{"compound": "Ca3 F1 P2", "space_group": "C2/c, no. 15", "method": "r2SCAN shifted to the HSE06 gap", "RI at 589 nm (vibration direction 40° from a)": 2.63, "refractive index n along [010] at λ = 589 nm": 2.67, "refractive index (589 nm, 50° from c)": 2.95}
{"compound": "As3 Be2 Ge2 P1", "space_group": "C2, no. 5", "method": "r2SCAN shifted to the HSE06 gap", "RI at 589 nm (vibration direction 55° from a)": 3.59, "refractive index n along [010] at λ = 589 nm": 3.69, "refractive index (589 nm, 28° from c)": 3.73}
{"compound": "Cd1 Cs2 F5 K1", "space_group": "Immm, no. 71", "method": "r2SCAN shifted to the HSE06 gap", "refractive index along the a axis at 589 nm": 1.51, "refractive index n along [010] at λ = 589 nm": 1.50, "refractive index along the c axis at 589 nm": 1.51}
{"compound": "CuInS2", "space_group": "Pna21", "experiment": "CuInS2 (I-42d): refractive index 2.5366 (at 10000 nm, in the basal plane), refractive index 2.5918 (at 2000 nm, along c)", "method": "r2SCAN shifted to the HSE06 gap", "refractive index along the a axis at 589 nm": 2.76, "refractive index n along [010] at λ = 589 nm": 2.79, "refractive index along the c axis at 589 nm": 2.86}
{"compound": "K2TlUS4", "space_group": "P2/m", "method": "r2SCAN+rVV10 shifted to the HSE06 gap", "RI at 589 nm (vibration direction 29° from a)": 2.30, "refractive index n along [010] at λ = 589 nm": 2.58, "refractive index (589 nm, 10° from c)": 2.87}
{"compound": "C4H10TeS2Br4", "space_group": "P1, no. 1", "method": "r2SCAN+rVV10 shifted to the HSE06 gap", "refractive index at 589 nm in a direction 54° from the b axis": 2.33, "RI at 589 nm (vibration direction 23° from a)": 2.37, "refractive index at 589 nm in a direction 39° from the b axis": 2.46}
{"compound": "Cd1 Mg1 S2", "space_group": "P1, no. 1", "method": "r2SCAN shifted to the HSE06 gap", "refractive index (589 nm, 30° from c)": 2.28, "RI at 589 nm (vibration direction 17° from a)": 2.29, "refractive index at 589 nm in a direction 24° from the b axis": 2.32}
{"compound": "Ba1 H6 N2 S2", "space_group": "P-1, no. 2", "method": "r2SCAN+rVV10 shifted to the HSE06 gap", "refractive index at 589 nm in a direction 28° from the b axis": 1.90, "RI at 589 nm (vibration direction 29° from a)": 1.91, "refractive index (589 nm, nearly ⊥ ab plane)": 2.06}
{"compound": "Ca3 Cr2 O7", "space_group": "Cmc21, no. 36", "method": "r2SCAN+U shifted to the HSE06 gap", "refractive index along the a axis at 589 nm": 2.66, "refractive index n along [010] at λ = 589 nm": 2.43, "refractive index along the c axis at 589 nm": 2.53}
{"compound": "Sr3La4O9", "space_group": "R3", "method": "r2SCAN shifted to the HSE06 gap", "ordinary index n_o at 589 nm (E ⊥ c)": 1.94, "refractive index along the c axis at 589 nm": 1.92}
{"compound": "Li1 O8 Se2 Tl1", "space_group": "C2/m, no. 12", "method": "r2SCAN shifted to the HSE06 gap", "refractive index n along [010] at λ = 589 nm": 1.89, "RI at 589 nm (vibration direction 36° from a)": 1.89, "refractive index (589 nm, 37° from c)": 1.93}
{"compound": "At3 Cs1 V1", "space_group": "P63/mmc, no. 194", "method": "r2SCAN+rVV10 shifted to the HSE06 gap", "ordinary index n_o at 589 nm (E ⊥ c)": 2.12, "refractive index along the c axis at 589 nm": 2.15}
{"compound": "LiBaLuSe3", "space_group": "Cmcm", "method": "r2SCAN+rVV10 shifted to the HSE06 gap", "refractive index along the a axis at 589 nm": 2.60, "refractive index n along [010] at λ = 589 nm": 2.51, "refractive index along the c axis at 589 nm": 2.54}
{"compound": "Ir1 O9 P3", "space_group": "Cc, no. 9", "method": "r2SCAN shifted to the HSE06 gap", "refractive index n along [010] at λ = 589 nm": 1.72, "RI at 589 nm (vibration direction 51° from a)": 1.73, "refractive index (589 nm, 14° from c)": 1.77}
{"compound": "Ba2CaReO6", "space_group": "P-1", "method": "r2SCAN shifted to the HSE06 gap", "RI at 589 nm (vibration direction 29° from a)": 0.06, "refractive index at 589 nm in a direction 58° from the b axis": 0.08, "refractive index (589 nm, nearly ⊥ ab plane)": 0.13}
{"compound": "Bi1 Cr2 Na1 O8", "space_group": "I-4m2, no. 119", "method": "r2SCAN shifted to the HSE06 gap", "ordinary index n_o at 589 nm (E ⊥ c)": 2.25, "refractive index along the c axis at 589 nm": 2.51}